- amorphous phase of InGaZnO4 (270 K/ps quench), Zn atom (bonded to 3 O and 1 H; to 4 O without the defect; 1.97 Å from the defect) at an O vacancy holding one H (charge -1; as H on metal; the missing O was bonded to 1 In, 1 Ga and 2 Zn; nearest metals Ga at 1.9 Å, In at 2.2 Å, Zn at 2.2 Å, Zn at 2.7 Å and Zn at 3.6 Å): HSE06 on r2SCAN geometries (remark: such values missed their lab check; a learned potential made the glass; it may ionize in a larger cell; metals trap two of the electrons, and in HSE06 such forms are almost never as stable as charge +1) quadrupole coupling C_Q of ⁶⁷Zn -36.2 MHz